Compound, Space group, Case, Theory, Remark, Highest Γ-point phonon frequency [1/cm]
MgRaPH, "P3m1, No. 156", (0001) plane strained biaxially by +1%, rVV10+SOC, without LO-TO splitting, 998
Cd2Zn3O5, Cm, +1.2% uniaxial strain along [100], r²SCAN, without LO-TO splitting, 544
Bi2MgO6, "P-31m, No. 162", -, PBEsol, without LO-TO splitting, 550
AuNb2Hf, "P4/mmm, No. 123", -, PET-OMat-S (machine-learned potential), without LO-TO splitting, 164
YLa3Se6, "P3m1, No. 156", -, r²SCAN, without LO-TO splitting, 195
Au2CuAsS4, "I-42m, No. 121", -, MACE-MPA-0 (machine-learned potential), without LO-TO splitting, 252
ZrSn2Se6, "R-3, No. 148", (0001) plane strained biaxially by -1.2%, rVV10, without LO-TO splitting, 226
InAl3Si2O10, "Pnn2, No. 34", -, r²SCAN, without LO-TO splitting, 1046
AgSrO2, "P4/mmm, No. 123", +1.6% [001] uniaxial strain, SevenNet-l3i5 (machine-learned potential), without LO-TO splitting, 532
Al3BN2P2, P-4m2, -, r²SCAN, without LO-TO splitting, 730
SnGe, "P-3m1, No. 164", external pressure of 1 GPa, GFN1-xTB (tight binding), without LO-TO splitting, 234
PbNiRhCd, "F-43m, No. 216", -, SevenNet-0 (machine-learned potential), without LO-TO splitting, 133